First-principles data

With AM05, we obtain for Hf₂ZrSnO₈ (P-42m, no. 111) a computed smallest direct gap of 4.036 eV.
Calculations on Ti₅Co (P4/mmm, no. 123) with DFT (PBEsol) yield a lowest optical phonon at the zone centre (negative if imaginary) of 99.67 cm⁻¹.
Calculations on BeCuGaSe₃ (Cc, no. 9) (+1% isotropic strain within the (001) plane) with MACE-MPA-0 (machine-learned potential) yield an energy relative to the unstrained cell of 1.720 meV/atom and a mean in-plane stress, positive in tension of 1.295 GPa.
Calculations on FeCo3Zn4 (P4/mmm) with DFT (PBEsol) yield a density of states within about 0.2 eV of the Fermi level of 1.353 states/eV per atom, a spin polarisation near the Fermi level of -76.90 % and a largest spin moment on one atom of 2.366 μB.
With DFT (PBEsol), we obtain for Co3GaAl2In (C2/m) (-1.5% biaxial strain in the (001) plane) a net magnetic moment of 0.12 μB/atom.
Calculations on In₂Te₃ (indium(III) telluride) (I4₁md, no. 109) with M06-SX yield an onset of strong absorption (10 per μm) of 2.792 eV, a reflectance at 589 nm of 25.92 %, a refractive index at 589 nm of 3.074, an extinction coefficient at 589 nm of 0.038, a refractive index at 193 nm of 1.620 and an extinction coefficient at 193 nm of 2.099.
Calculations on AuCuS (Cmcm, no. 63) with MACE-MPA-0 (machine-learned potential) yield a bulk modulus of 53 GPa.
With PBEsol+DMFT, we obtain for Co2AuCuSn4 (P-3m1) a largest lasting moment of a d shell in the paramagnet of 0.185 μB, a largest instantaneous moment of a d shell of 1.364 μB and a mass enhancement of the quasiparticles of 1.275.
Calculations on HfZr₃Mo₂Si₄ (Amm2, no. 38) with hybrid DFT (HSE06) yield a volume of 16.8 Å³/atom.
Calculations on Hf₄GaO₈ (F-43m, no. 216) (-1.5% isotropic strain within the (001) plane) with HSE03 (remark: doubtful: the cells may be in different spin or electronic states, so their differences needn't come from the stated change) yield a density of states within about 0.4 eV of the Fermi level of 0.195 states/eV per atom, an energy relative to the unstrained cell of 2.446 meV/atom and a mean in-plane stress, positive in tension of -1.194 GPa.
Calculations on C₄H₁₀N₂O₄ (Pccn, no. 56) (+2% biaxial (010) strain at constant perpendicular cell length) with r²SCAN+D3(BJ) yield a mean distance to the nearest neighbour of 1.119 Å, a shortest distance from O to its first shell of neighbours of 1.247 Å and a longest distance from O to its first shell of neighbours of 1.266 Å.
With OFR2, we obtain for Au2Sn (Fm-3m) a density of states within about 0.2 eV of the Fermi level of 0.362 states/eV per atom and a mean Fermi velocity of 11.93 10⁵ m/s.
Calculations on TiRhCoPb (F-43m, no. 216) with DFT (PBEsol) (remark: not the ground state; without LO-TO splitting) yield a highest zone-center phonon frequency of 183 cm-1.
Calculations on Cs₂MoF₆ (P-3m1, no. 164) with vdW-DF2 yield a net magnetic moment of 0.22 μB/atom.
Calculations on C₁₂H₁₂Br₄CuN₂ (P-1, no. 2) (+1.6% biaxial (100) strain at constant perpendicular cell length) with r²SCAN+D3(BJ) yield a mean distance to the nearest neighbour of 1.315 Å, a shortest distance from Cu to its first shell of neighbours of 2.425 Å and a longest distance from Cu to its first shell of neighbours of 2.460 Å.
Calculations on VCo₆Ge₆ (P6/mmm, no. 191) (with the lattice vectors of HfCo₆Ge₆) with DFT (PBEsol) yield a density of states within about 0.4 eV of the Fermi level of 0.890 states/eV per atom, a spin polarisation near the Fermi level of 5.55 % and a largest spin moment on one atom of 0.944 μB.